DFT results

| Formula | Case | Theory | Remark | Equilibrium charge state over the entire bandgap of amorphous In3GaZn2O8 [e] |
|---|---|---|---|---|
| near-interfacial V_O defect containing 2 added H atoms, a-HfO2 on a-In3GaZn2O8 | 0.0 Å into the amorphous HfO2 from interface 2 | DFT-r2SCAN | one site in one model; shallow levels aren't counted; the passivant doesn't stay bonded at the defect; a nearby site is lower; a lower state of another sort isn't counted; includes a wider rearrangement of the stack | 4 |
| near-interface oxygen vacancy in a-Al2O3/a-In3GaZn2O8 | 1.4 Å into the amorphous Al2O3 from interface 2, at a site bonded to 3 Al | DFT-HSE06 | one site in one model; shallow levels aren't counted; a nearby site is lower; a lower state of another sort isn't counted; includes a wider rearrangement of the stack; a lower structure may be missing | 2 |